| crystal | system | theory | work function for an areal density of 0.9 adsorbates per nm² [eV] | Bader net charge per adsorbed species (mean) at 0.9/nm² [e] | work function for an areal density of 3.4 adsorbates per nm² [eV] | Bader net charge per adsorbed species (mean) at 3.4/nm² [e] | work function for an areal density of 5.2 adsorbates per nm² [eV] | Bader net charge per adsorbed species (mean) at 5.2/nm² [e] |
|---|---|---|---|---|---|---|---|---|
| CN-covered Rh(100) | 1.16 nm² surface supercell | rev-vdW-DF2 | 5.54 | -0.66 | 6.05 | -0.64 | 6.27 | -0.60 |